Computed values

* cubic TiN(100)/cubic Ir(110) interface, coincidence cell 2: r2SCAN+rVV10 interface separation energy 3.24 J/m2, minimum interfacial distance 2.21 Å, V_CPD -2.26 eV